Simulation summary

| Crystal | System | Method | Remark | Al 2p3/2 BE (vs. E_vac of the adsorbate-free surface, one-point calibration to experiment) [eV] |
|---|---|---|---|---|
| AlN(0001), with three F for every four top Al atoms | surface Al atom (bonded to 3 N and F; 1.8 Å below the adsorbate-free surface's top heavy atom) beside intact adsorbed TiCl4, coverage 1.00 per nm² | PBEsol ΔSCF on r²SCAN+rVV10 geometries | its lab check passed, but had no case like this; the slab has an unscreened polarization field; the slab's own field lowers the top's lines by roughly 0.55 eV against the substrate's; its calibration, in a metal, may not carry over; a bond of the surface opens | 80.70 |